Calculated properties

formula & symmetry & case & theory & remark & result \\
\hline
AlRu$_2$Ta(110) & P4/mmm, tetragonal & 4.4-Å-thick slab & PBEsol & - & workfunction 4.89 eV \\
ordered Ba$_{0.5}$Ca$_{0.5}$Hf$_{0.25}$Ti$_{0.75}$O$_3$ & P$\bar{4}$, tetragonal & - & MACE-MPA-0 (machine-learned potential) & doubtful: the cell and its end members may not have kept one structure & BaCaTi$_2$O$_6$–BaCaHf$_2$O$_6$ mixing energy (I$\bar{4}$2m endmembers as reference) 5.838 meV atom⁻¹ \\
ordered PbS$_{0.6}$Te$_{0.4}$ & R$\bar{3}$m, rhombohedral & - & LDA & - & calculated electronic band gap 0.34 eV \\
B2 AlCo(110) & Pm$\bar{3}$m, cubic & 6.0-Å-thick slab & PBEsol & - & workfunction 4.91 eV \\